First-principles data

| formula | case | theory | remark | clean-wall barrier for an equal wall area [eV] |
|---|---|---|---|---|
| Y_Hf defect at the head-to-tail 90° (011) domain wall in Pca21 HfO2 | b↔c twin, twin operation (a,c,b), charge state -1, defect at (0.5, 0.5, 0) in the nonpolar parent cell, wall area 74 Å² per defect, O atoms remain in their cation tetrahedra during wall motion | LDA on r2SCAN+rVV10 geometries | not checked against measurements | 0.088 |
| S dopant on the N sublattice at the (10-10)-plane 180° domain wall in wurtzite AlN | IDB*-type inversion domain wall (zigzag), defect in the +1 charge state, areal defect density 1/93 Å⁻², flat-wall migration | PBEsol on r2SCAN+rVV10 geometries | not checked against measurements | 2.868 |